First-principles data

Calculations on the aqueous cleavage of the Si-N bond of Si(NHSiH3)(NH2)2-NH2 (a cluster model of silicon nitride) by HO2⁻ (keeping its O-O bond) (3 further explicit waters, etchant at 1 mol/L, associative path) with PBE0-D3(BJ)/SMD//B3LYP-D4 (remark: this method missed its lab check) yield a Gibbs free energy of the reactant complex relative to the separated reactants at 25 °C of 13.7 kJ/mol, a ΔG$_{TS1}$ relative to the sum of the isolated reactants (Si–O bond making, T = 25 °C) of 40.6 kJ/mol, a G$_{rel}$ of the 1st intermediate (adduct, T = 25 °C, referenced to separated reactants) of 32.9 kJ/mol, a ΔG of TS2 vs. separated reactants (H transfer, 25 °C) of 32.2 kJ/mol, a relative Gibbs energy of the adduct INT2 (25 °C, separated reactants as zero) of 12.1 kJ/mol and a free energy of the third transition state (Si-N bond breaking) with respect to the isolated reactants at 25 °C of 15.7 kJ/mol.
With ωB97X-D3(BJ), we obtain for the exchange reaction TaI$_{5}$(g) + BCl$_{3}$(g) → TaClI$_{4}$(g) + BCl$_{2}$I(g) a ΔS$_{r}$(T = 298 K, P = 1 bar) of 20.5 J/(mol K) and a zero-point energy correction to the reaction enthalpy of -0.6 kJ/mol.
Calculations on the reaction SiH3N(CH3)2* → SiH2N(CH3)2* + H* on Si-terminated PtSi(011) (axes b < a < c) precovered with 3.8 CH2CHCH2 per nm² (surface cell area 1.58 nm²) with harmonic transition-state theory on optB88-vdW//rev-vdW-DF2 (remark: the same calculation in rev-vdW-DF2 missed its lab check on clean surfaces' barriers; may be too fast, as any rise to the separated fragments isn't counted) yield a log10 k$_{fwd}$ (s⁻¹) at 200 °C of 5.1, a log10 k$_{fwd}$ (s⁻¹) at 300 °C of 5.9 and a log10 k$_{fwd}$ (s⁻¹) at 400 °C of 6.4.
Calculations on a Ga atom (bonded to 5 O at 1.81 to 2.02 Å) in amorphous Ga-Zn mixed oxide with a molar Ga-to-Zn ratio of 1:1 (pristine, quenched model 3) with r2SCAN with semicore states (remark: such values missed their lab check; a learned potential made the glass) yield a ⁷¹Ga quadrupolar coupling constant C_Q of -17.7 MHz.
Calculations on perovskite-type BaTiO$_{3}$ in which indium replaces 1 of the titanium atoms and fluorine replaces 1 of the oxygen atoms in 8 formula units (relaxed to zero stress, lowest-energy configuration sampled, SG P1) with DFT-PBEsol (remark: not checked against measurements) yield a calculated band-gap energy of 2.3 eV.
With DFT-HSE06, we obtain for a Rh dopant on a Ge site in tetragonal GeO$_{2}$ (most stable geometry for each charge state) (remark: the supercell may bias an open shell's anisotropy; not checked against measurements) an ε(0/-1) − E$_{VBM}$ at ΔV/V = -1.5% (hydrostatic) of 1.983 eV, an ε(0/-1) − E$_{VBM}$ at ΔV/V = +1.5% (hydrostatic) of 1.888 eV, a Fermi level above E$_{V}$ at which the stable charge state changes between 0 and -1, with -2% biaxial strain in the (001) plane of 2.058 eV, a Fermi level above E$_{V}$ at which the stable charge state changes between 0 and -1, with +2% biaxial strain in the (001) plane of 1.848 eV, an ε(0/-1) − E$_{VBM}$ under [100] uniaxial stress at -1% strain of 1.955 eV and an ε(0/-1) − E$_{VBM}$ under [100] uniaxial stress at +1% strain of 1.926 eV.
With RPBE//rev-vdW-DF2, we obtain for SiH$_{3}$CH$_{3}$ adsorbed on the Co/Si-terminated (100) surface of CoSi precovered with 1.3 iPr-amd per nm² (1.56 nm² cell, iPr-amd: N,N'-diisopropylacetamidinate) (remark: the same calculation in rev-vdW-DF2 missed its lab check on clean surfaces; it may split as it lands; the clean surface's cell may differ in width) a ΔE$_{ads}$ relative to the clean surface (positive = weaker adsorption) of 0.50 eV.
With optB88-vdW on rev-vdW-DF2 geometries, we obtain for an ordered monolayer of the carboxylic acid C8H8O2 (R-COOH → RCOO* + ½ H2, R = benzyl) on bare Au(111) (3.43 molecules per nm², 1 per cell) (remark: not checked against measurements; without the herringbone reconstruction) a reaction energy per molecule relative to the uncoated surface and gas-phase molecules (negative = favorable) of -0.48 eV.
Calculations on a Si atom (bonded to 4 O at 1.60 to 1.75 Å; 2.7 Å from the defect's centre; 2.7 Å into the amorphous SiO2 from the interface) at an O vacancy (charge +2; 4.3 Å into the amorphous SiO2 from the interface) in a stack of SiO$_{2}$/GaN(1$\bar{1}$00) with DFT-HSE06 (remark: one small model of the interface) yield a q$_{IAO}$(Si) in the ground state of 1.83 e.
Calculations on a defect pair of a Si vacancy and a B dopant on a Si site in zinc-blende Si$_{0.5}$Ge$_{0.5}$ (atomically ordered alloy, net magnetization 0 μB/cell (q = +1), 1 μB/cell (q = 0)) with HISS (remark: the same atoms are lower as another defect; this method missed its lab check) yield a donor level (1+/0) above E$_{v}$ of 0.29 eV and a donor level (1+/0) below E$_{c}$ of 1.06 eV.
With transition-state theory on r2SCAN+rVV10, we obtain for the reaction O-Zr(C5H5)(NMe2)2* + H2O → O-Zr(C5H5)(NMe2)(OH)* + HNMe2 (co-reactant's ligand exchange; following O-H* + ZrCp(NMe2)3 → O-Zr(C5H5)(NMe2)2* + HNMe2; the grafted Zr is bonded to two O and one OH of the surface) on hydroxylated m-ZrO$_{2}$(001) surface with 7.5 nm⁻² of bridging OH (1.07 nm² supercell) (remark: this method missed its lab check on barriers; a higher saddle may lie on the way; the barrier may be largely the molecule's release from another site) a log10(r/s⁻¹) per free site from the gas at 1 Torr and 200 °C of 2.4, a log10(r/s⁻¹) per free site from the gas at 1 Torr and 300 °C of 2.3, a log10(r/s⁻¹) per free site from the gas at 1 Torr and 400 °C of 2.3, a log10(k$_{f}$/s⁻¹) at 100 °C starting from the adsorbed pre-reaction complex of 1.7, a log10(k$_{f}$/s⁻¹) at 200 °C starting from the adsorbed pre-reaction complex of 4.0 and a log10(k$_{f}$/s⁻¹) at 300 °C starting from the adsorbed pre-reaction complex of 5.5.
With r2SCAN on r2SCAN+rVV10 geometries, we obtain for a C atom (in a molecule with no bond to the surface; bonded to 3 H and C) of intact adsorbed EtCOOH on Si(100)-(2×1) slab with one OH at the same end of every dimer in a row and one H at the opposite end (coverage = 0.85/nm2) (remark: the surface is metastable, as it has a lower form; at best metastable, as a reacted form is lower) a ground-state partial charge on C from Bader analysis of 0.06 e, a Bader charge of C with the core hole (hole charge included) of -1.09 e and a Bader electrons gained by the adsorbate upon core-hole creation (overestimates the charge transfer) of 0.06.
Calculations on an O atom (neighbours Ga at 1.81 Å (which has 4 O), Zn at 1.88 Å (4 O), In at 2.15 Å (5 O); 3.6 Å from the defect) at an O vacancy (charge 0; the missing O was bonded to 2 In and 1 Ga; nearest metals In at 1.7 Å, Ga at 1.8 Å, In at 2.6 Å, Zn at 3.7 Å and Ga at 3.8 Å) in amorphous oxide with a metal composition of In:Ga:Zn = 10:1:1 with DFT-r2SCAN (remark: such values missed their lab check; a learned potential made the glass) yield a ¹⁷O QCC (C_Q) of 4.81 MHz and an electric field gradient asymmetry parameter of 0.37.
With DD-PBE0 on HSE06 geometries, we obtain for a defect pair of a Zn dopant on a Ga site and a Fe dopant on a Ga site in α-GaN (charge -1, spin 5/2, about Cs symmetry, nucleus: Zn with 4 N at 2.02 to 2.03 Å, part of the defect, 3.17 Å from the atom with the most spin) a zinc-67 nuclear quadrupole coupling constant (NQCC) of 3.33 MHz and a Voronoi atomic spin population ρ of 0.013 electrons.
Calculations on an O atom (neighbours Ga at 1.85 Å (which has 5 O), In at 2.04 Å (6 O), In at 2.24 Å (6 O)) in amorphous In-Ga mixed oxide with a molar In-to-Ga ratio of 1:5 (sample 2, generated by quenching, no defect introduced, smeared by 1 eV, energy axis anchored to the peak position measured for ZnO) with r2SCAN with a full core hole (remark: not checked against measurements; a learned potential made the glass) yield an O K-edge σ$_{abs}$ at peak 1 of 4 of 0.99 Mb, an O K-edge XAS peak cross-section (peak 2 of 4) of 0.87 Mb, a peak absorption cross section σ$_{peak}$ at the oxygen K edge (3rd peak out of 4) of 0.79 Mb and an O K-edge XAS intensity at the top of peak 4 of 4 (as a cross section) of 0.34 Mb.
With rev-vdW-DF2, we obtain for SiHCl$_{2}$ on the Si-terminated (10$\bar{1}$2) surface of NbSi$_{2}$ precovered with 16.3 F/nm² (surface cell area 1.53 nm²) (remark: this method missed its lab check on clean surfaces; the surface itself rearranges; the layer rearranges into a higher form than its reference, and a lower one may exist; an adsorbed state may be short-lived; the layer has a lower arrangement that the search missed; may include a further rebuilding of the surface) a ΔE$_{form}$ with HCl, SiH$_{4}$ and H$_{2}$ gases as the energy reference of -0.67 eV and a ΔE$_{ads}$ relative to the clean surface (positive = weaker adsorption) of 1.81 eV.